Crystal & System & Theory & Remark & ΔE_mix vs. isostructural 2D HfZrS4 and 2D HfPtS4 [meV per atom] \\
\hline
Hf2ZrPtS8 & two-dimensional crystal & CHGNet 0.3.0 (machine-learned potential) & doubtful: the cell and its end members may not have kept one structure & 8.866 \\